DFT results

PBEsol at r2SCAN's lattice run on ferroelectric orthorhombic HfO2, defect pair of oxygen-site nitrogen and hafnium-site silicon, C1-symmetric defect at the 4-fold O site, q = -1 (remark: the structure may be metastable in r2SCAN) finished: average distance between the defect Si atom and 3 neighboring O atoms = 1.701 Å, d(N–Si) at the defect = 1.773 Å
HSE06 at r2SCAN's lattice run on ordered Hf0.5Zr0.5O2 (#7), defect pair of hafnium-site silicon and hafnium-site silicon, polar orthorhombic polymorph, Hf/Zr ordered in alternate (001) layers, net charge 0, local symmetry C1 finished: mean silicon–oxygen neighbour distance (3 neighbours), defect's Si lying closer to its nearest O, 96-site cell, single-k-point sampling = 1.723 Å, average distance of 3 O neighbors from the defect's Si having the longer nearest-O distance, 96-site supercell with one k-point = 1.732 Å